* YAG (YAG) (space group Ia-3d): r²SCAN+D4 (remark: the highest polar mode's) frequency of the q = 0 transverse optical mode 797 1/cm
* cesium silver bismuth bromide double perovskite: BLYP (remark: the highest polar mode's) frequency of the q = 0 transverse optical mode 112 1/cm
* cubic aluminum nitride (space group F-43m): optB88-vdW frequency of the q = 0 transverse optical mode 646 1/cm; vs experiment: zone-centre TO phonon 655 cm⁻¹ (zincblende)
* rock-salt CaSe (space group Fm-3m): SCAN frequency of the q = 0 transverse optical mode 181 1/cm; vs experiment: zone-centre TO phonon 168 cm⁻¹
* rutile-type zinc fluoride: HSE06+D3 (remark: the highest polar mode's) frequency of the q = 0 transverse optical mode 387 1/cm
* rocksalt calcium sulfide: optB86b-vdW frequency of the q = 0 transverse optical mode 232 1/cm; vs experiment: zone-centre TO phonon 229 cm⁻¹
* rocksalt strontium sulfide: revPBE+D3 frequency of the q = 0 transverse optical mode 190 1/cm; vs experiment: zone-centre TO phonon 185 cm⁻¹
* Cu3N (space group Pm-3m): optB88-vdW (remark: the highest polar mode's) frequency of the q = 0 transverse optical mode 634 1/cm
* zinc-blende GaAs (space group F-43m): optB86b-vdW frequency of the q = 0 transverse optical mode 257 1/cm; vs experiment: zone-centre TO phonon 268 cm⁻¹ ((100) substrate, Raman)
* zinc-blende AlP (space group F-43m): rev-vdW-DF2 frequency of the q = 0 transverse optical mode 431 1/cm; vs experiment: zone-centre TO phonon 54.5 meV (zincblende)
* Rb2ZrF6 (space group P-3m1): B3LYP (remark: the highest polar mode's) frequency of the q = 0 transverse optical mode 488 1/cm
* diamond cubic Si (space group Fd-3m): BEEF-vdW frequency of the q = 0 transverse optical mode 510 1/cm, wavenumber of the LO mode at the zone centre 510 1/cm; vs experiment: zone-centre TO phonon 508 cm⁻¹ (diamond, 300 K, Raman phonon), zone-centre LO phonon 521 cm⁻¹ (diamond, 298 K, Raman scattering)
* spinel zinc thiochromite: PBEsol (remark: the highest polar mode's) frequency of the q = 0 transverse optical mode 380 1/cm
* hausmannite (manganese(II,III) oxide): revPBE (remark: the highest polar mode's) frequency of the q = 0 transverse optical mode 544 1/cm
* tetragonal cadmium silicon phosphide (CdSiP2) (space group I-42d): RPBE (remark: the highest polar mode's) frequency of the q = 0 transverse optical mode 448 1/cm
* zircon-type holmium phosphate: RPBE (remark: the highest polar mode's) frequency of the q = 0 transverse optical mode 993 1/cm
* tetragonal yttrium orthovanadate (YVO4) (space group I4_1/amd): revPBE+D3 (remark: the highest polar mode's) frequency of the q = 0 transverse optical mode 802 1/cm
* 1T-zirconium disulfide: HSE06 (remark: the highest polar mode's) frequency of the q = 0 transverse optical mode 341 1/cm
* β-manganese sulfide: PBE+D3 (remark: D3 may have made this false) frequency of the q = 0 transverse optical mode 310 1/cm
* B1 strontium oxide: PET-MAD, harmonic, on a structure that the potential relaxed and DFT didn't frequency of the q = 0 transverse optical mode 211 1/cm; vs experiment: zone-centre TO phonon 227 cm⁻¹
* cubic europium(II) fluoride: r²SCAN+D3 frequency of the q = 0 transverse optical mode 191 1/cm; vs experiment: zone-centre TO phonon 194 cm⁻¹ (fluorite, infrared-active F1u mode)
* monoclinic zirconium trisulfide (ZrS3) (space group P2_1/m): LDA (remark: the highest polar mode's) frequency of the q = 0 transverse optical mode 505 1/cm
* tetragonal potassium copper fluoride (space group I4/mcm): r²SCAN+rVV10 (remark: the highest polar mode's) frequency of the q = 0 transverse optical mode 500 1/cm
* tetragonal zinc manganite (ZnMn2O4) (space group I4_1/amd): RPBE (remark: the highest polar mode's) frequency of the q = 0 transverse optical mode 562 1/cm
* pyrochlore neodymium zirconate: r²SCAN+rVV10 (remark: the highest polar mode's) frequency of the q = 0 transverse optical mode 503 1/cm
* rutile-type ruthenium dioxide: HSEsol (remark: the highest polar mode's) frequency of the q = 0 transverse optical mode 667 1/cm
* orthorhombic potassium triniobate (KNb3O8) (space group Cmcm): LDA (remark: the highest polar mode's) frequency of the q = 0 transverse optical mode 991 1/cm
* scheelite-type BaMoO4 (space group I41/a): LDA (remark: the highest polar mode's) frequency of the q = 0 transverse optical mode 820 1/cm
* 1T-zirconium diselenide: r²SCAN0 (remark: the highest polar mode's) frequency of the q = 0 transverse optical mode 263 1/cm
* rocksalt barium selenide: revTPSS frequency of the q = 0 transverse optical mode 106 1/cm; vs experiment: zone-centre TO phonon 100 cm⁻¹
* ZB indium phosphide: r²SCAN+D3 frequency of the q = 0 transverse optical mode 301 1/cm; vs experiment: zone-centre TO phonon 304 cm⁻¹ (300 K, Raman)
* ferroelectric sodium nitrite: r2SCAN (remark: the highest polar mode's) frequency of the q = 0 transverse optical mode 1367 1/cm